{"formula": "antiperovskite OSnSr3", "sg": "Pm-3m", "case": "ε_biax = +2.4% in the (001) plane, all other strains zero", "xc": "DFT (LDA)", "energy difference ΔE with respect to the unstrained lattice [meV per atom]": 11.37, "half-trace of the in-plane stress tensor (compression negative) [GPa]": 2.840}